{"compound": "chalcopyrite CdGeAs2", "system": "Li_{Ge} defect, 25% Li substitution", "method": "DFT-r2SCAN", "c [Å]": 11.69, "average distance from the dopant site to its 4 nearest neighbors [Å]": 2.491, "per-atom volume change ΔV/V0 [%]": 0.130}
{"compound": "MoIrRh3Ni3", "space_group": "P-4m2, #115", "method": "DFT-r2SCAN", "c [Å]": 7.526, "ρ [g/cc]": 12.49, "mean nearest-neighbour (NN) spacing [Å]": 2.612, "mean interatomic distance between molybdenum and its 12 nearest neighbouring atoms [Å]": 2.638}
{"compound": "BaCN2", "space_group": "R-3c, #167", "system": "Ca_{Ba} defect, 1 of 12 replaced", "method": "DFT-HSE06", "c [Å]": 7.355, "average distance from the dopant site to its 10 nearest neighbors [Å]": 2.786, "per-atom volume change ΔV/V0 [%]": -2.748}
{"compound": "LiCa2NTe", "space_group": "C2/m, #12", "method": "DFT-HSE06", "c [Å]": 4.266, "ρ [g/cc]": 3.734, "mean nearest-neighbour (NN) spacing [Å]": 2.478, "mean interatomic distance between lithium and its 2 nearest neighbouring atoms [Å]": 2.133}
{"compound": "Y3Pt2Ni", "space_group": "P4/mmm, #123", "system": "Cu_{Ni} defect, 25% Cu substitution", "method": "DFT-r2SCAN", "remark": "doubtful: the k-mesh, or the interpolation on it, may be too coarse", "c [Å]": 10.34, "average distance from the dopant site to its 8 nearest neighbors [Å]": 2.978, "per-atom volume change ΔV/V0 [%]": 0.596}
{"compound": "Ga2SiS", "space_group": "I-42d, #122", "method": "DFT-HSE06", "remark": "doubtful: two programs disagree under PBEsol", "c [Å]": 11.26, "mean nearest-neighbour (NN) spacing [Å]": 2.398}
{"compound": "ordered GaP0.5Sb0.5", "space_group": "C2/m, #12", "method": "DFT-r2SCAN", "c [Å]": 7.068, "ρ [g/cc]": 6.038, "mean nearest-neighbour (NN) spacing [Å]": 2.635, "mean interatomic distance between phosphorus and its 6 nearest neighbouring atoms [Å]": 2.544}
{"compound": "Hf6TiN7", "space_group": "R-3m, #166", "system": "Zr_{Hf} defect (site 1 of 3), 16.7% Zr substitution", "method": "DFT-r2SCAN", "remark": "doubtful", "c [Å]": 54.46}
{"compound": "GaPSe4", "space_group": "P-42c", "system": "Sn substituting for Ga, 1 in 4", "method": "r²SCAN+D3(BJ)", "c [Å]": 8.677, "average distance from the dopant site to its 4 nearest neighbors [Å]": 2.705, "per-atom volume change ΔV/V0 [%]": 1.829}
{"compound": "BaWO4", "space_group": "C2/c, #15", "system": "Ge_{O} defect, 1 of 16 replaced", "method": "DFT-HSE06", "remark": "doubtful: the cells may differ in a second way, such as a distortion that only some of them made, so their differences needn't come from the stated change", "c [Å]": 13.67, "mean dopant–nearest-neighbour distance [Å]": 2.055, "per-atom volume change ΔV/V0 [%]": 6.459}
{"compound": "Sc2C", "space_group": "P-3m1, #164", "system": "Fe_{Sc} defect, 1 of 18 replaced", "method": "DFT-r2SCAN", "remark": "doubtful", "c [Å]": 5.586, "average distance from the dopant site to its 3 nearest neighbors [Å]": 2.068}
{"compound": "Fe2PtPdSi2", "space_group": "P4mm", "system": "Zn substituting for Fe, 1 in 8", "method": "DFT-r2SCAN", "c [Å]": 6.288, "average distance from the dopant site to its 8 nearest neighbors [Å]": 2.521, "per-atom volume change ΔV/V0 [%]": 0.891}
{"compound": "Pb5Sn2Se2Te5", "space_group": "Cm, #8", "system": "Ge_{Sn} defect (next to 3 Se and 3 Te), 1 of 6 replaced", "method": "DFT-r2SCAN", "remark": "doubtful: the cells may differ in a second way, such as a distortion that only some of them made, so their differences needn't come from the stated change", "c [Å]": 26.20, "per-atom volume change ΔV/V0 [%]": 0.284}
{"compound": "CuPN2", "space_group": "I-42d", "system": "Cl substituting for N, 1 in 16", "method": "DFT-r2SCAN", "c [Å]": 7.962, "average distance from the dopant site to its 2 nearest neighbors [Å]": 2.170, "per-atom volume change ΔV/V0 [%]": 5.889}
{"compound": "TiSe2O6", "space_group": "R3, #146", "method": "r²SCAN+D3(BJ)", "remark": "doubtful", "c [Å]": 18.34}
{"compound": "Tl2SnTe5", "space_group": "Fmmm, #69", "system": "Bi_{Te} defect (site 2 of 4), 1 of 20 replaced", "method": "DFT-PBEsol", "c [Å]": 15.06, "average distance from the dopant site to its 4 nearest neighbors [Å]": 3.059, "per-atom volume change ΔV/V0 [%]": 0.689}
{"compound": "CuO", "space_group": "P42/mmc, #131", "system": "Pb_{Cu} defect, 25% Pb substitution", "method": "DFT-r2SCAN", "c [Å]": 5.264, "average distance from the dopant site to its 4 nearest neighbors [Å]": 2.447, "per-atom volume change ΔV/V0 [%]": 19.83}
{"compound": "AgNCO", "space_group": "P21/m, #11", "system": "Pd_{Ag} defect, 1 of 8 replaced", "method": "rVV10", "remark": "doubtful", "c [Å]": 5.722}
{"compound": "Sn6SiO8", "space_group": "I-4m2, #119", "system": "W_{Sn} defect, 1 of 12 replaced", "method": "DFT-r2SCAN", "c [Å]": 10.43, "average distance from the dopant site to its 2 nearest neighbors [Å]": 1.898, "per-atom volume change ΔV/V0 [%]": -2.944}
{"compound": "ordered InP0.125As0.375Sb0.5", "space_group": "Pmm2, #25", "system": "Cd_{In} defect (site 5 of 8), 12.5% Cd substitution", "method": "DFT-r2SCAN", "remark": "doubtful: the k-mesh, or the interpolation on it, may be too coarse", "c [Å]": 25.14, "average distance from the dopant site to its 4 nearest neighbors [Å]": 2.661}
{"compound": "ordered Sb2S0.5Te2.5", "space_group": "Pm, #6", "system": "Bi_{Te} defect (site 5 of 5), 10% Bi substitution", "method": "r²SCAN+D3(BJ)", "remark": "doubtful", "c [Å]": 10.46, "per-atom volume change ΔV/V0 [%]": -0.030}
{"compound": "Te4O9", "space_group": "R-3, #148", "system": "Se_{O} defect (site 2 of 3), 1 of 18 replaced", "method": "r²SCAN+D3(BJ)", "c [Å]": 15.31, "per-atom volume change ΔV/V0 [%]": 8.162}
{"compound": "Ga5AlAs4Sb2", "space_group": "Pmm2", "system": "P substituting for Sb (next to 2 Al and 2 Ga), 25% P", "method": "DFT-HSE06", "remark": "doubtful", "c [Å]": 17.29}
{"compound": "WO3", "space_group": "R-3c, #167", "method": "DFT-r2SCAN", "remark": "doubtful: two programs disagree under PBEsol", "c [Å]": 13.19, "ρ [g/cc]": 7.326, "mean nearest-neighbour (NN) spacing [Å]": 1.906, "experimental value": "WO3 (P21/c): density = 7.16 g/cm³"}
{"compound": "AsOF", "space_group": "Pna21, #33", "method": "HSE06+D3", "c [Å]": 4.451}
{"compound": "TiMoSe2Te2", "space_group": "P3m1", "system": "As substituting for Se (next to 3 Ti), 1 in 8", "method": "r²SCAN+rVV10", "remark": "doubtful: two programs disagree under rev-vdW-DF2", "c [Å]": 13.40}
{"compound": "Ni5Al2Ge", "space_group": "C2/m, #12", "system": "As_{Ge} defect, 1 of 4 replaced", "method": "DFT-r2SCAN", "remark": "doubtful", "c [Å]": 7.187}
{"compound": "cinnabar (HgS)", "system": "Te_{S} defect, 1 of 12 replaced", "method": "r²SCAN+D3(BJ)", "c [Å]": 9.616, "average distance from the dopant site to its 2 nearest neighbors [Å]": 2.642, "per-atom volume change ΔV/V0 [%]": 3.174}
{"compound": "CuGaS2", "space_group": "Fdd2", "method": "DFT-r2SCAN", "c [Å]": 10.51, "ρ [g/cc]": 4.408, "mean nearest-neighbour (NN) spacing [Å]": 2.293, "experimental value": "CuGaS2 (gallite, I-42d): density = 4.35 g/cm³ (calculated from X-ray cell)"}
{"compound": "Ag2ZnCl4", "space_group": "I-4", "system": "Se substituting for Cl, 3.12% Se", "method": "DFT-r2SCAN", "c [Å]": 11.07, "average distance from the dopant site to its 3 nearest neighbors [Å]": 2.469, "per-atom volume change ΔV/V0 [%]": -0.378}
{"compound": "YbHg2", "space_group": "P6/mmm, #191", "method": "DFT-r2SCAN", "remark": "doubtful", "c [Å]": 3.501}
{"compound": "LaCu2O4", "space_group": "I41/a", "system": "Hg substituting for Cu, 1 in 8", "method": "DFT-r2SCAN", "c [Å]": 9.841, "average distance from the dopant site to its 4 nearest neighbors [Å]": 2.246, "per-atom volume change ΔV/V0 [%]": 3.136}